crystal, system, functional, remark, out-of-plane IR intensity per cell [km/mol]
"SiO2(101) (α-cristobalite, 4.9 single silanols/nm²)", "band of the Si-O stretch of O bonded to Hf and Si (one mode per cell) at the reacting site after the step Hf-O-H* + Ti(OMe)4 → Hf-O-Ti(OMe)3* + MeOH (earlier: HfCl4 binds at O-H and loses Cl as HCl, then H2O replaces the grafted group's Cl with OH, releasing HCl (three times)), 1.6 nm² supercell", rev-vdW-DF2, not checked against measurements; the product may have lower forms, 240
bare (110)-oriented W, "band of the in-plane vibration of H bonded to three W (mixed with the up-and-down vibration of H bonded to three W; the higher in wavenumber of 2 such; 2 modes per cell) at the reacting site after the step H2 → H* + H* (H2 dissociates at a bond to H), 1.1 nm² supercell", DFT (PBEsol), not checked against measurements; the product may have lower forms, 0.0
bare (111)-oriented Ir, "band of the Ir-C stretch of CH2 bonded to C and Ir (mixed with the skeletal bend at CH bonded to two C, Ir and Pt; skeletal bend at C bonded to three C and Pt; one mode per cell) at the reacting site after the step Pt(MeCp)Me3 → C9H15Pt* + H* (Pt(MeCp)Me3 dissociates at a C-H bond of the ring's methyl), 1.0 nm² supercell", rev-vdW-DF2, not checked against measurements; the product may have lower forms, 6.4
hydroxyl-covered (0001) face of alpha-Al2O3 with 15.3 bridged OH groups/nm², "band of the O-H stretch of OH bonded to two Al (one mode per cell) at the reacting site after the step O-H* + Ru(EtCp)2 → O-Ru(EtCp)* + EtCpH, 1.4 nm² supercell", DFT (PBEsol), not checked against measurements; the product may have lower forms, 5.8
amorphous InGaZnO4 surface carrying 6.9 × 10¹⁴ OH/cm², "band of the bend of OH bonded to Ga and In (the lower in wavenumber of 2 such; one mode per cell) at the reacting site before the step O-H* + O-MoO2Cl* → (O)2MoO2* + HCl (earlier: MoO2Cl2 binds at O-H and loses Cl as HCl), 1.2 nm² supercell", DFT (PBEsol), "not checked against measurements; one small patch, and a learned potential made the glass", 2.9
clean AlAs(110) slab, "band of the rock of CH3 bonded to C (the 2nd highest in wavenumber of 3 such; 2 modes per cell) at the reacting site after the step AsH2C(CH3)3(g) → AsHC(CH3)3* + H* (at two bonded surface atoms (bare Al and bare As)), 1.4 nm² supercell", rev-vdW-DF2, not checked against measurements; the product may have lower forms, 1.0
H-terminated Si(111) (one H per surface Si atom), "band of the symmetric Si-C stretch of CH3 bonded to Si (mixed with the bend of SiH bonded to three Si; one mode per cell) at the reacting site after the step Si-H* + SiMe3(NMe2) → Si-SiMe3* + HNMe2, 1.2 nm² supercell", rev-vdW-DF2, not checked against measurements; the product may have lower forms, 0.6
β-Si3N4(0001) with 6.0 NH2/nm² and 6.0 NH/nm², "band of the antisymmetric Si-N stretch of N bonded to Hf and three Si (mixed with the skeletal bend at Si bonded to four N; the higher in wavenumber of 2 such; 4 modes per cell) at the reacting site after the step N-Hf(NH2)(NMe2)2* + NH3 → N-Hf(NH2)2(NMe2)* + HNMe2 (earlier: Hf(NMe2)4 binds at N-H and loses NMe2 as HNMe2, then NH3 replaces the grafted group's NMe2 with NH2, releasing HNMe2), 1.5 nm² supercell", r2SCAN+rVV10, not checked against measurements; the product may have lower forms, 170